Within GGA-PBE, a Ti2PBr(11-20) slab (space group P-6m2) (10.0 Å thick layer) is found to have an average distance from each atom to its closest neighbor of 2.468 angstrom, a separation of the film's two opposite outermost atomic planes of 9.803 angstrom and a minimum distance between any two atoms of 2.370 angstrom.
Within GGA-PBEsol, a NiPd2Co(110) slab (space group Pmm2) (4.3 Å thick layer) is found to have an average distance from each atom to its closest neighbor of 2.439 angstrom, a separation of the film's two opposite outermost atomic planes of 2.230 angstrom and a minimum distance between any two atoms of 2.349 angstrom.